DFT results

An O atom (bonded to 2 Ga and 1 Zn; 2.71 Å from the defect) at an O vacancy holding one H (charge -1; as H on metal; the missing O was bonded to 1 Ga and 3 Zn; nearest metals Zn at 1.7 Å, Zn at 1.9 Å, Ga at 2.2 Å, Zn at 2.6 Å and Ga at 3.2 Å) in amorphous Ga-Zn-O with Ga:Zn = 1:1 was studied in LAK on r²SCAN geometries (remark: such values missed their lab check; a learned potential made the glass; metals trap two of the electrons), where its C_Q(¹⁷O) equals 4.93 MHz.
An O atom (bonded to 1 In, 1 Ga and 2 Zn; 2.50 Å from the defect) at an O vacancy holding two H (charge +2; as one H on metal and a hydroxyl; the missing O was bonded to 3 In and 1 Zn; nearest metals In at 2.1 Å, In at 2.1 Å, Zn at 2.5 Å, In at 2.6 Å and Zn at 3.2 Å) in a-InGaZnO (In:Ga:Zn = 2:1:3) was studied in LAK on r²SCAN geometries (remark: such values missed their lab check; a learned potential made the glass), where its C_Q(¹⁷O) equals -1.86 MHz.